## Cu(NH3)4(H2O)³⁺ (aq), sq. pyramidal, singlet
B3LYP-D4/C-PCM with no outer waters results
minimum Cu–NH3 distance: 1.916 Å
longest copper–ammine bond distance: 1.927 Å
d(Cu–OH2): 2.306 Å